At the LC-ωPBE-D3(BJ)/SMD//B3LYP-D4 level, the aqueous cleavage of the Si-O bond of Si(CH3)(OH)2-OSi(OH)3 (a cluster model of a low-k organosilicate) by acid hydrolysis with H3O⁺ (3 further explicit waters, etchant at 1 mol/L, an alternative to the lowest path found, direct path with no adduct) (remark: this method missed its lab check; probably too high, as the hydronium must stay beside the bond) shows a Δ‡G at 25 °C (greatest increase from the reactants or any preceding local minimum) of 99.2 kJ/mol.
According to LC-ωPBE-D3(BJ)/SMD//B3LYP-D4, Al–O bond cleavage by NH3 in the aluminum silicate cluster model Al(OH)2(H2O)-OSi(OH)3 in aqueous solution (pathway with the entering group first bound to the metal, at 1 M etchant with 3 more explicit waters) (remark: this method missed its lab check; the metal has fewer neighbors than in many solids, so may react far more easily than its film; the metal may hold too few waters; ωB97M-V's barriers on metals are below measured ones; forms with a further bridge, which can be much lower, were left out) has a Δ‡G at 25 °C (greatest increase from the reactants or any preceding local minimum) of 55.5 kJ/mol and a log10(k_Eyring/s⁻¹) per bond at 25 °C with 1 mol/L etchant of 3.1.
At the ωB97M-V/C-PCM//B3LYP-D4 level, the cleavage of the Si–N bond of the silicon nitride cluster model Si(NH2)2F-NHSiH3 by H3PO4 in aqueous solution (1 further explicit water, etchant at 1 mol/L, an alternative to the lowest path found, associative path) (remark: this method missed its lab check; ωB97M-V's Si-N barriers are far below those from measured etch rates) shows a Δ‡G at 25 °C (greatest increase from the reactants or any preceding local minimum) of 45.6 kJ/mol.
According to r2SCAN-D4/SMD//B3LYP-D4, the aqueous cleavage of the P-O bond of PO(OH)2-OSi(OH)3 (a cluster model of phosphosilicate glass) by F⁻ (3 additional explicit water molecules, 1 M etchant, associative mechanism) (remark: this method missed its lab check) has a Δ‡G at 25 °C (greatest increase from the reactants or any preceding local minimum) of 110.0 kJ/mol and a log10(k_Eyring/s⁻¹) per bond at 25 °C with 1 mol/L etchant of -6.5.
According to PBE0-D3(BJ)/SMD//B3LYP-D4, the aqueous cleavage of the Ge-O bond of Ge(GeH3)3-OH (a cluster model of germanium) by H2O2 (keeping its O-O bond) (3 further explicit waters, etchant at 1 mol/L, an alternative to the lowest path found, direct path with no adduct) (remark: this method missed its lab check) has a Δ‡G at 25 °C (greatest increase from the reactants or any preceding local minimum) of 104.7 kJ/mol.
At the PBE0-D3(BJ)/SMD//B3LYP-D4 level, Si–O scission (cluster: Si(CH3)3-OSiH3, model for: low-k OSG, etchant: aq. H2PO4⁻) (adduct-free direct pathway, 1 M etchant, 3 added explicit waters) (remark: this method missed its lab check) shows a Δ‡G at 25 °C (greatest increase from the reactants or any preceding local minimum) of 119.5 kJ/mol and a log10(k_Eyring/s⁻¹) per bond at 25 °C with 1 mol/L etchant of -8.1.
At the ωB97M-V/SMD//B3LYP-D4 level, the cleavage of the Si–N bond of the silicon nitride cluster model Si(OH)3-NH2 by H2SO4 in aqueous solution (associative route in 1 M pre-associated etchant with 3 extra explicit solvent waters) (remark: this method missed its lab check; ωB97M-V's Si-N barriers are far below those from measured etch rates) shows a Δ‡G at 25 °C (greatest increase from the reactants or any preceding local minimum) of 26.8 kJ/mol and a common logarithm of the transition-state theory (TST) rate per bond per second with 1 molar pre-associated etchant at 25 °C of 8.1.
At the ωB97M-V/SMD//B3LYP-D4 level, Si–O bond cleavage in SiF3-OSi(OH)F2 (a cluster model of SiO2) by HF in aqueous solution (3 additional explicit water molecules, 1 M etchant, associative mechanism) (remark: this method missed its lab check) shows a Δ‡G at 25 °C (greatest increase from the reactants or any preceding local minimum) of 20.8 kJ/mol, a log10(k_Eyring/s⁻¹) per bond at 25 °C with 1 mol/L etchant of 9.2 and a per-bond log_10(k_TST/L mol⁻¹ s⁻¹) at 25 °C in the dilute limit of 9.2.
At the ωB97M-V/C-PCM//B3LYP-D4 level, the solution-phase oxidation by ClO⁻ of the Si–Si linkage in SiH(SiH3)2–SiH3 (a cluster mimicking silicon, with water as solvent) (3 extra explicit waters, c(etchant) = 1 mol/L, oxidation in one step) (remark: this method missed its lab check) shows a Δ‡G at 25 °C (greatest increase from the reactants or any preceding local minimum) of 57.0 kJ/mol and a log10(k_Eyring/s⁻¹) per bond at 25 °C with 1 mol/L etchant of 2.8.
According to LC-ωPBE-D3(BJ)/SMD//B3LYP-D4, the aqueous Ge(SiH3)(OH)2-SiH3 + F⁻ reaction (Ge–Si cleavage, SiGe cluster model) (1 further explicit water, etchant at 1 mol/L, associative path) (remark: this method missed its lab check; with so few waters the separated reactants lie too high, so the etchant seems too reactive; ωB97M-V's barriers for Ge and SiGe are far above those from measured etch rates) has a Δ‡G at 25 °C (greatest increase from the reactants or any preceding local minimum) of 102.7 kJ/mol and a log10(k_Eyring/s⁻¹) per bond at 25 °C with 1 mol/L etchant of -5.2.
At the LC-ωPBE-D3(BJ)/SMD//B3LYP-D4 level, the aqueous oxidation of the Si-Si bond of Si(SiH3)(OH)2-SiH3 (a cluster model of silicon) by H2O2 with HF (3 further explicit waters, etchant at 1 mol/L, its parts already together, multistep oxidation) (remark: this method missed its lab check) shows a Δ‡G at 25 °C (greatest increase from the reactants or any preceding local minimum) of 107.5 kJ/mol and a common logarithm of the transition-state theory (TST) rate per bond per second with 1 molar pre-associated etchant at 25 °C of -6.0.
At the ωB97M-V/SMD//B3LYP-D4 level, the aqueous-phase hydrolysis of the Si-O linkage by H3O⁺ in the Si(CH3)2(OH)-OSiH3 cluster representing a low-κ organosilicate dielectric (1 M etchant, 3 more waters treated explicitly, direct channel with no intermediate adduct, distinct from the lowest-lying path found) (remark: this method missed its lab check; probably too high, as the hydronium must stay beside the bond) shows a Δ‡G at 25 °C (greatest increase from the reactants or any preceding local minimum) of 100.6 kJ/mol.